Simulation summary

Q: What does r2SCAN+rVV10 give for a single Mn adatom on α-cristobalite SiO2(101) with 4.9 F per nm² (unreacted with the surface) (remark: this method missed its lab check)?
A: The atomic binding energy to the surface, referenced to the atom in vacuum (positive if bound) is 0.15 eV.

Task: estimate the PBEsol result for a single Zn adatom on bare Si(100), with buckled dimers (p(2×2)) (unreacted with the surface) (remark: the same calculation in r2SCAN+rVV10 missed its lab check).
Answer: atomic binding energy to the surface, referenced to the atom in vacuum (positive if bound) 1.39 eV

Q: What does PBEsol give for an isolated Re adatom on clean, distorted cubic TaN(100) (unreacted with the surface) (remark: the same calculation in r2SCAN+rVV10 missed its lab check; rests on an intact structure that is metastable against reacting with the surface; a soft, vacancy-free slab, unlike the real crystal)?
A: The atomic binding energy to the surface, referenced to the atom in vacuum (positive if bound) is 4.99 eV.